{"formula": "antifluorite potassium sulphide(111) slab", "case": "8.6 Å slab", "xc": "r²SCAN", "electron affinity χ [eV]": 0.81}
{"formula": "cesium hexaiodostannate(111) slab", "sg": "#225", "case": "13.3 Å slab", "xc": "PBE", "electron affinity χ [eV]": 4.99}
{"formula": "α-quartz SiO2", "sg": "P3221", "case": "(0001) surface, 5.5 Å film", "xc": "LDA", "electron affinity χ [eV]": 4.64, "experimental value": "SiO2 (amorphous): electron affinity = 0.9 eV (298 K)"}
{"formula": "cerium rhodium arsenide (CeRhAs)", "sg": "#62", "case": "(010) surface, 8.6 Å slab", "xc": "LDA", "electron affinity χ [eV]": 3.91}
{"formula": "SnPtS2Se2", "sg": "#10", "case": "sheet, thickness of 2 layers", "xc": "LDA", "electron affinity χ [eV]": 5.04}
{"formula": "Cd2ZnS2Se(100) slab", "sg": "#44", "case": "8.1 Å slab", "xc": "PBEsol", "electron affinity χ [eV]": 4.20}
{"formula": "ordered ZnS0.5Te0.5(11-20) slab", "sg": "#156", "case": "4.0 Å slab", "xc": "HSE06", "electron affinity χ [eV]": 2.55}
{"formula": "rhombohedral tungsten disulfide", "case": "sheet, thickness of 4 layers", "xc": "r²SCAN", "remark": "doubtful", "electron affinity χ [eV]": 3.94}
{"formula": "1T-platinum diselenide", "case": "sheet, 1L", "xc": "PBE+D3(BJ)", "electron affinity χ [eV]": 4.29}
{"formula": "AlVC2", "sg": "P63mc", "case": "(11-20) surface, 8.2 Å film", "xc": "revPBE", "electron affinity χ [eV]": 3.75}
{"formula": "In3P2As(010) slab", "sg": "#44", "case": "6.3 Å slab", "xc": "PW91", "electron affinity χ [eV]": 4.46}
{"formula": "boron arsenide", "sg": "#42", "case": "sheet, thickness of 4 layers", "xc": "r²SCAN", "electron affinity χ [eV]": 4.37}